Calculated properties

crystal & system & functional & remark & result \\
\hline
surface reaction SiHCl2_ads → SiCl2_ads + H_ads on single-crystal Ru(0001) & - & RPBE//rev-vdW-DF2 & not checked against measurements & reaction energy (each species adsorbed separately) -0.13 eV \\
clean molybdenum (110) surface & reaction BuNH2 → C4H10N* + H* (by C-H scission; BuNH2 = butylamine), surface cell area 1.12 nm² & optB88-vdW//r²SCAN+rVV10 & not checked against measurements & reaction energy (from the separated reactants to the adsorbed products) -1.80 eV \\
surface reaction CH3NCH(O)O_ads → CH3NCHO_ads + O_ads on single-crystal Cu(111) & - & RPBE//rev-vdW-DF2 & not checked against measurements & reaction energy (each species adsorbed separately) -1.41 eV \\
the reaction SiHF* → SiF* + H* on Rh(111) & - & rev-vdW-DF2 & not checked against measurements & reaction energy (each species adsorbed separately) -0.93 eV \\
the reaction CN* → C* + N* on Si-terminated C49-TiSi2(021) (axes a < c < b) & - & r²SCAN+rVV10//rev-vdW-DF2 & not checked against measurements & reaction energy (each species adsorbed separately) -1.43 eV \\
(110)-oriented silicon terminated with one hydrogen per topmost surface atom & reaction Si-H* + SiCl4 → Si-SiCl3* + HCl, surface cell area 1.25 nm² & rev-vdW-DF2//r²SCAN+rVV10 & not checked against measurements & reaction energy (from the separated reactants to the adsorbed products) 0.43 eV; reaction energy (from the separated reactants to the separated products) 0.64 eV; desorption energy of the gaseous product 0.21 eV \\
SiCl* → Cl* + Si* on Si-terminated tetragonal MoSi2(112) & - & optB88-vdW//rev-vdW-DF2 & not checked against measurements; the surface itself rearranges & reaction energy (each species adsorbed separately) -0.61 eV \\
amorphous SiO2 with 4.1 OH per nm² & reaction O-H* + B2H6 → O-BH2* + BH3* + H2 (with further changes of bonds), 1.45 nm² cell & ωB97M-V//r²SCAN+rVV10 & not checked against measurements; one patch of a glass that a learned potential made; the slab has a lower form & reaction energy (from the separated reactants to the separated products, with the surface annealed) -0.22 eV \\
BH2OC(CH3)(CHC(CH3)(O))* → BHOC(CH3)(CHC(CH3)(O))* + H* on Ni(111) & - & rev-vdW-DF2 & not checked against measurements & reaction energy (each species adsorbed separately) -0.52 eV \\
reaction Ti(CH3CH(CH3)O)4(NH2)* → Ti(CH3CH(CH3)OH)(CH3CH(CH3)O)3(NH)* on N/Ti-terminated TiN(100) & - & rev-vdW-DF2 & this method puts whole depositions too far uphill & reaction energy (each species adsorbed separately) 1.35 eV \\